Compound; Space group; Case; Method; Defect formation energy [eV]
Zr2PdSi2; Immm; neutral Pd-on-Si antisite, 35-atom cell, from the pure elements; r²SCAN; 1.26